Computed values

| formula | space group | case | theory | remark | result | experimental value |
|---|---|---|---|---|---|---|
| ordered Ta₀.₂₅Nb₀.₇₅P | C2/m | - | PBEsol | - | DOS within ~0.2 eV of EF 0.706 states/eV per atom | - |
| AlB₃N₄ | P4̄m2 | under biaxial strain of +1.5% in the (110) plane | PBE0@PBE | - | theoretical direct gap Eg,dir 5.535 eV | - |
| GeSi7 | Pmm2 | +1.5% shear strain between [100] and [010] | LDA | - | lowest optical phonon frequency at Γ (imaginary shown as negative) 108.9 cm-1 | - |
| CNNbTa | P3m1 | biaxially strained by +1% in the (0001) plane, cell otherwise fixed | LDA | - | DOS within ~0.2 eV of EF 0.428 states/eV per atom; ⟨vF⟩ 4.466 10⁵ m/s | - |
| CSi | R3̄m | - | PBE0@PBE | - | theoretical direct gap Eg,dir 3.269 eV | CSi (cubic, F-43m): smallest direct gap = 6.0 eV (300 K) |
| O₂Ti | P4₂/nmc | - | LDA | - | crystallographic density Dx 4.734 g/cm^3; mean distance to the closest neighbouring atom 1.885 Å; lattice parameter a 3.343 Å; lattice parameter c 5.013 Å; avg. NN distance at the Ti site (4 neighbors) 1.885 Å | O2Ti (phase not stated): density = 4.23 g/cm³ (fully dense) |
| cubic BiGaO₃ | - | - | HSE06@PBE | - | theoretical direct gap Eg,dir 3.034 eV | - |
| CN₅Ti₆ | C2/m | - | PBEsol | - | formation energy from the elements -1.8 eV atom⁻¹ | - |
| HfV2C3 | C2/m | - | PBE | - | atomic volume 10 A^3/atom | - |
| O₆PbSrTi₂ | P4mm | - | PW91 | - | theoretical direct gap Eg,dir 2.433 eV | - |
| Ni2PAs | P-6m2 | - | PBEsol | - | DOS within ~0.2 eV of EF 0.492 states/eV per atom | - |
| Rh2O3(II)-type Ga₂O₃ | - | - | PBE | - | conduction-band effective mass 0.19 m0 | Ga2O3 (β, C2/m): electron mass = 0.28 m_e (isotropic average, n-type, optical Hall effect) |
| 2H-InCuO2 | P63/mmc | at 3 GPa | PBE+SOC | - | conduction-band effective mass 0.49 m0 | - |
| BiGaINa | P6₃mc | in the unit cell of InGaBiI | PBE | - | DOS within ~0.2 eV of EF 0.891 states/eV per atom | - |
| FLi₂NiO₂ | C2/m | - | r²SCAN | - | maximum atom-resolved spin moment 0.860 μB | - |
| Ni2ZrTiO6 | R3 | - | PBE | doubtful | mh* (harmonic average over directions) 1.861 m0 | - |
| MnFePt6 | P4/mmm | on the lattice of MnFeNi6 | WC | - | DOS within ~0.2 eV of EF 1.022 states/eV per atom; spin polarization P close to the Fermi level -6.46 %; maximum atom-resolved spin moment 2.971 μB | - |
| WSSe | - | sheet | PW91 | - | theoretical Eg 1.7 eV | - |
| SrTi2B2O7 | R32 | -1.5% uniaxial strain along [11-20] | PBEsol | - | net magnetization 0.2 μ_B/atom | - |
| AlCo | Pm-3m | on the lattice of HfCo | PBEsol | - | DOS within ~0.2 eV of EF 0.695 states/eV per atom; ⟨vF⟩ 2.646 10⁵ m/s; spin polarization P close to the Fermi level 34.80 %; maximum atom-resolved spin moment 0.174 μB | - |
| ordered In₀.₂₅Ga₀.₂₅Al₀.₅Sb | Pmm2 | - | PET-OMAD-S (machine-learned potential) | without LO-TO splitting | top zone-centre optical mode 311 cm-1 | - |
| Cl₂I₂MnNi | Cm | - | rev-vdW-DF2 | - | maximum atom-resolved spin moment 4.347 μB | - |
| Ta | Im-3m | - | r²SCAN | - | compression modulus 202 GPa | bulk modulus = 194.2 GPa (shock wave) |
| ordered AlP₀.₅As₀.₅ | P4̄m2 | +2% strain applied along the [110] axis | GW (G0W0@PBEsol) | - | theoretical direct gap Eg,dir 1.969 eV | - |
| ordered InP₀.₂₅As₀.₅Sb₀.₂₅ | Pmm2 | under biaxial strain of +1.2% in the (001) plane | PBEsol | - | strain energy 1.782 meV atom⁻¹; mean in-plane stress σ∥ (positive = tensile) 0.823 GPa | - |
| Ag₅Li₃O₄ | C2/m | - | r²SCAN | - | lowest optical phonon frequency at Γ (imaginary shown as negative) -189.2 cm-1 | - |
| CSiSn₂ | Cm | - | MACE-MPA-0 (machine-learned potential) | - | atomic volume 20 A^3/atom | - |
| SnSi5C6 | C2 | at 5 GPa | r²SCAN | - | mh* (harmonic average over directions) 0.526 m0 | - |
| AlNbAs2Br2 | P2/m | - | PET-OMat-S (machine-learned potential) | doubtful: it includes the strain energy of another functional's geometry | formation energy from the elements -0.3 eV atom⁻¹ | - |
| HfSiTa | Pnma | - | MACE-MPA-0 (machine-learned potential) | - | atomic volume 17 A^3/atom | - |
| SnSi4C3Ge2 | R3m | at 4 GPa | LDA | - | atomic volume 15 A^3/atom | - |
| chalcopyrite As₂BeGe | - | - | MS2 | - | conduction-band effective mass 0.33 m0 | - |